DFT results

Q: What does GGA-PBEsol give for RuPtGeSi (No. 6)?
A: The electronic density of states near the Fermi level (within about 0.2 eV) is 0.146 states/eV per atom.

Q: What does r²SCAN give for MgNi$_7$ (No. 225) (under biaxial strain of -0.5% in the (001) plane)?
A: The electronic density of states near the Fermi level (within about 0.2 eV) is 0.966 states/eV per atom, the spin polarisation of the electronic states near the Fermi level is -66.66 % and the largest local magnetic moment (spin contribution) is 0.751 μB.

Task: estimate the r²SCAN result for D022 InPd$_3$ (under uniaxial strain of +3% in the [100] direction).
Answer: electronic density of states near the Fermi level (within about 0.2 eV) 0.355 states/eV per atom, Fermi-surface average of v$_F$ 7.265 10⁵ m/s, ΔE vs. the undeformed cell 4.024 meV per atom and uniaxial tensile stress (negative in compression) 2.802 GPa

Q: What does WC give for B2 RuV (under uniaxial strain of +2.4% in the [111] direction)?
A: The electronic density of states near the Fermi level (within about 0.2 eV) is 1.694 states/eV per atom and the Fermi-surface average of v$_F$ is 2.955 10⁵ m/s.